Simulation summary

| Compound | Space group | Case | Theory | Remark | Result |
|---|---|---|---|---|---|
| Ag₆As₄Ca₃S₁₂ | R3 | - | r2SCAN | - | density 3.82 g/cm³; energy above competing phases 13 meV/atom; cohesive energy 3.53 eV/atom |
| Ir₈K₁₅O₃₀Sc₇ | C2/m | - | HSE06 | - | theoretical band gap 3.68 eV |
| Cs3LiAg2TeS2 | P21/m | start: r²SCAN | G₀W₀@r2SCAN | - | least direct gap by G0W0 from r2SCAN 2.61 eV; excess of the least direct gap over the band gap by G0W0 from r2SCAN 0.04 eV |
| In₄KLi₃Te₈ | P4̄ | - | r2SCAN+rVV10 | - | volume 35.7 Å³/atom |
| Ag₂₃O₃₂Sb₇SnTc | C2 | - | r2SCAN | - | volume 14.1 Å³/atom |
| Re2O7 | P-1 | - | r2SCAN | - | theoretical band gap 3.09 eV |
| NaZnAl13Te20 | P1 | (10-1) surface | r2SCAN | - | surface energy 0.18 J/m2 |
| In₃O₁₇Ti₈ | C2/m | - | r2SCAN | the magnetic order is undecided | largest atomic moment 0.05 μB; magnetisation 0.03 T; size of the spin polarisation at Fermi level 63 % |
| LiRu₄Ta₃ | I4/mmm | (101) surface plane | r2SCAN | - | work function 4.04 eV |
| GdO₂₈Sn₂TaV₈ | Pc | - | r2SCAN | the magnetic order is undecided | largest atomic moment 6.84 μB; magnetisation 0.12 T; lead of parallel spins over the best other order 0.0 meV per magnetic atom |
| AsCa₄HfS₂₃Sc₇Zr₄ | P1 | neutral S vacancy | r2SCAN+rVV10 | - | change of the net moment by a vacancy 0.00 μB |
| AgHg₃Pd₄ | Cmmm | (101) surface plane | r2SCAN | - | surface energy 0.99 J/m2 |
| CoSi₂Y | Cmcm | (131) surface plane, treated as non-magnetic | r2SCAN | - | surface energy 1.51 J/m2 |
| B₂BaC₅ | C2 | - | r2SCAN+rVV10 | - | volume 13.0 Å³/atom |
| Na3Y7Ge2S8 | P1 | (210) surface | r2SCAN | may be polar | surface energy 0.63 J/m2 |
| BaCu₂La₂N₃ | I4/mmm | - | r2SCAN | - | formation energy -0.84 eV/atom |